Computed values

## hexagonal GaN, complex formed by a manganese atom occupying a gallium lattice site and a tin atom occupying a gallium lattice site, charge +1, spin 2, about C1 symmetry, nucleus: Ga with 4 N at 1.94 to 1.95 Å, 3.11 Å from the atom with the most spin
r²SCAN on HSE06 geometries results
remark: the isotropic part lacks core polarization; in a test radical the isotropic part was over 25% off the all-electron value
A_iso(⁶⁹Ga): 17.1 MHz
⁶⁹Ga anisotropic hyperfine parameter b (A∥ = a + 2b): 0.98 MHz